Calculated properties

## Cd5SeTe4 (R3m), -3% biaxial strain in the (0001) plane
r2SCAN+D3(BJ)-ATM results
strain-induced change in total energy: 14.45 meV atom⁻¹
average in-plane stress (tensile positive): -2.350 GPa

## GaNbO4 (I-4), uniaxially strained by -1% along [110]
LDA results
strain-induced change in total energy: 0.293 meV atom⁻¹
σ_uniaxial (tensile > 0): -0.284 GPa

## BaLuO6I (P312), +3% biaxial strain in the (0001) plane, other dimensions held
PBEsol results
remark: doubtful: two programs disagree under PBEsol
strain-induced change in total energy: 22.64 meV atom⁻¹

## YLuO3 (Pnma), +4.5% biaxial strain in the (001) plane
PET-OMAD-S+D3(BJ) (machine-learned potential) results
strain-induced change in total energy: 34.59 meV atom⁻¹
average in-plane stress (tensile positive): 8.617 GPa

## Rb3CdH5 (I4/mcm), +0.8% biaxial strain parallel to (001)
r2SCAN results
strain-induced change in total energy: 0.203 meV atom⁻¹
average in-plane stress (tensile positive): 0.188 GPa

## PbCO2Cl (C2/m), +2% biaxial strain in the (010) plane, other dimensions held
PBEsol results
strain-induced change in total energy: 3.098 meV atom⁻¹
average in-plane stress (tensile positive): 1.314 GPa

## cinnabar-type HgTe, (11-20) biaxial strain, ε∥ = +2%, ε⊥ = 0
PBEsol results
strain-induced change in total energy: 5.322 meV atom⁻¹
average in-plane stress (tensile positive): 1.338 GPa

## Sr2AsCl (R-3m), +3% biaxial strain in the (0001) plane
SevenNet-l3i5 (machine-learned potential) results
strain-induced change in total energy: 8.915 meV atom⁻¹
average in-plane stress (tensile positive): 1.472 GPa

## GaAl3AsSb3 (R3m), +1.5% uniaxial strain along [1-100]
r2SCAN results
strain-induced change in total energy: 1.766 meV atom⁻¹
σ_uniaxial (tensile > 0): 1.367 GPa

## WPdPt (Cmcm), +1.2% biaxial strain parallel to (100)
PET-MAD-S 1.6 (machine-learned potential) results
strain-induced change in total energy: 6.976 meV atom⁻¹
average in-plane stress (tensile positive): 5.964 GPa

## rock-salt YN (Fm-3m), +3.6% shear strain between [001] and [110]
r2SCAN results
strain-induced change in total energy: 7.801 meV atom⁻¹
shear stress: 4.732 GPa

## ordered Cd0.25Hg0.75O (Pm), (010) biaxial strain, ε∥ = +2%, ε⊥ = 0
r2SCAN+D3(BJ) results
strain-induced change in total energy: 7.376 meV atom⁻¹
average in-plane stress (tensile positive): 3.576 GPa

## Mg3V2O8 (Cmce), (001) biaxial strain, ε∥ = +1%, ε⊥ = 0
GAM results
strain-induced change in total energy: 1.209 meV atom⁻¹
average in-plane stress (tensile positive): 2.271 GPa

## ordered Mg0.5Zn0.5S0.75Te0.25 (R3m), (0001) biaxial strain, ε∥ = +1.5%, ε⊥ = 0
SevenNet-l3i5 (machine-learned potential) results
strain-induced change in total energy: 3.707 meV atom⁻¹
average in-plane stress (tensile positive): 1.602 GPa

## Pb2CdI6 (P-31m), (0001) biaxial strain, ε∥ = -2.25%, ε⊥ = 0
rVV10 results
strain-induced change in total energy: 5.866 meV atom⁻¹
average in-plane stress (tensile positive): -1.069 GPa

## In2GaF5 (I4mm), uniaxially strained by +1% along [110]
rVV10 results
strain-induced change in total energy: 0.045 meV atom⁻¹
σ_uniaxial (tensile > 0): 0.069 GPa

## SnSi2 (Imma), (001) biaxial strain, ε∥ = -2.25%, ε⊥ = 0
MACE-MPA-0 (machine-learned potential) results
strain-induced change in total energy: 12.16 meV atom⁻¹
average in-plane stress (tensile positive): -3.697 GPa

## CaCuTeF (P4/nmm), +0.75% biaxial strain parallel to (001)
LAK results
strain-induced change in total energy: 0.326 meV atom⁻¹
average in-plane stress (tensile positive): 0.590 GPa

## ordered Si0.5Ge0.5 (R-3m), +1% biaxial strain parallel to (11-20)
PET-OMat-S (machine-learned potential) results
strain-induced change in total energy: 2.223 meV atom⁻¹
average in-plane stress (tensile positive): 1.615 GPa

## CdS (P42/mnm), uniaxially strained by -3.6% along [110]
PBEsol results
strain-induced change in total energy: 4.286 meV atom⁻¹
σ_uniaxial (tensile > 0): -1.407 GPa

## CdInPS (R3m), uniaxially strained by +2.4% along [0001]
r2SCAN results
strain-induced change in total energy: 4.092 meV atom⁻¹
σ_uniaxial (tensile > 0): 2.254 GPa

## SrHgIn2Ge (I4mm), -2.4% biaxial strain parallel to (110)
PET-MAD-S 1.6 (machine-learned potential) results
strain-induced change in total energy: 6.765 meV atom⁻¹
average in-plane stress (tensile positive): -1.742 GPa

## anticotunnite Li2O, uniaxially strained by +1.6% along [100]
PBEsol results
strain-induced change in total energy: 0.883 meV atom⁻¹
σ_uniaxial (tensile > 0): 2.695 GPa

## chalcopyrite-type ZnSnSb2, -0.75% biaxial strain parallel to (110)
GAM results
strain-induced change in total energy: 1.035 meV atom⁻¹
average in-plane stress (tensile positive): -0.569 GPa